First-principles data

Q: What does GFN1-xTB (tight binding) give for a Ta-on-Nb substitution (TaNb) in 2H-niobium diselenide (1 in 8)?
A: The density of states N(E) averaged over approximately E_F ± 0.4 eV is 1.101 states/eV per atom.

Task: estimate the r2SCAN+rVV10 result for a neutral Pt-on-Te antisite (PtTe) (site 3 of 4) in Pt₄SSe₃Te₄ in Pm (24-atom cell).
Answer: density of states N(E) averaged over approximately E_F ± 0.4 eV 0.266 states/eV per atom

Task: estimate the vdW-DF-cx result for WMoNb₂B₂ in Pm.
Answer: density of states N(E) averaged over approximately E_F ± 0.4 eV 0.350 states/eV per atom

Q: What does r2SCAN+D3(BJ) give for a neutral Zn vacancy defect (VZn) in ZnAg₂La in R3̄m (32-atom cell)?
A: The density of states N(E) averaged over approximately E_F ± 0.4 eV is 0.626 states/eV per atom.

Q: What does r2SCAN give for inverse perovskite InSc₃N?
A: The density of states N(E) averaged over approximately E_F ± 0.4 eV is 0.462 states/eV per atom.

Task: estimate the optB88-vdW result for ZnRu₅Ta₄ in P4/mmm.
Answer: density of states N(E) averaged over approximately E_F ± 0.4 eV 0.870 states/eV per atom

Q: What does HSE06 give for Ni₅PdFe₄ in Pmmm (remark: doubtful: it relaxed to a cell whose proportions differ from the given one's by over 8%)?
A: The density of states N(E) averaged over approximately E_F ± 0.4 eV is 0.347 states/eV per atom, the spin polarization ratio near the Fermi energy is -35.21 % and the largest single-site spin moment (m_max) is 3.453 Bohr magnetons.

Task: estimate the r2SCAN result for Si substituting for Fe (next to 8 Fe) in D03 Fe3Ga in Fm-3m (4.17% Si).
Answer: density of states N(E) averaged over approximately E_F ± 0.4 eV 0.735 states/eV per atom, spin polarization ratio near the Fermi energy -50.16 %, total magnetic moment per cell 53.8 Bohr magnetons and largest single-site spin moment (m_max) 2.594 Bohr magnetons

Q: What does HSE06 give for a Fe-on-Rh substitution (FeRh) in In₂RhLa in Cmcm (1 in 8)?
A: The density of states N(E) averaged over approximately E_F ± 0.4 eV is 0.348 states/eV per atom.

Q: What does rev-vdW-DF2 give for a Ta-on-Y substitution (TaY) in yttrium tetraboride in P4/mbm (1 in 8)?
A: The density of states N(E) averaged over approximately E_F ± 0.4 eV is 0.133 states/eV per atom.

Q: What does r2SCAN give for a Cd-on-Al substitution (CdAl) (site 3 of 3) in Al₅Ir₄Nb in P4/mmm (1 in 20)?
A: The density of states N(E) averaged over approximately E_F ± 0.4 eV is 0.227 states/eV per atom.

Task: estimate the HSE06 result for WRbCl₆ in R3̄m (remark: doubtful: the cells may be in different spin or electronic states, so their differences needn't come from the stated change).
Answer: density of states N(E) averaged over approximately E_F ± 0.4 eV 0.461 states/eV per atom